Calculated properties

Within HSE06, Cl₈O₂Se₄Te₃W₂ in No. 9 is found to have a computed VBM–CBM gap of 1.34 eV.
BiClSb in No. 12 was studied in HSE06, where its computed VBM–CBM gap equals 0.80 eV.
Within r2SCAN+rVV10, gold(I) iodide in No. 138 is found to have a computed VBM–CBM gap of 1.59 eV.
In experiments on Ga2Se3 (Cc), the band gap is 1.98 eV (β, 300 K, indirect, optical absorption). β-Ga2Se3 in Cc was studied in HSE06, where its computed VBM–CBM gap equals 2.11 eV.
O₆SbTaTi in No. 163 was studied in HSE06, where its computed VBM–CBM gap equals 1.89 eV.
Within r2SCAN, Co₆CrFe₅ in No. 71 is found to have a computed VBM–CBM gap of 0.00 eV.
In experiments on PbCu2SiS4 (α, trigonal), the band gap is 1.69 eV. PbCu2SiS4 in P3221 was studied in HSE06, where its computed VBM–CBM gap equals 2.31 eV.
In experiments on La2Ti2O7 (P21), the optical gap is 4.0 eV. Within HSE06, layered perovskite lanthanum dititanate in No. 4 is found to have a computed VBM–CBM gap of 4.48 eV.
SrP3 in C2/m was studied in GW (G0W0@r2SCAN), where its computed VBM–CBM gap equals 1.15 eV.
AsAuBa in No. 194 was studied in HSE06, where its computed VBM–CBM gap equals 0.00 eV.
Al₈YZr₃ in No. 160 was studied in r2SCAN, where its computed VBM–CBM gap equals 0.00 eV.
GaN₃Zr₄ in No. 194 was studied in HSE06, where its computed VBM–CBM gap equals 0.00 eV.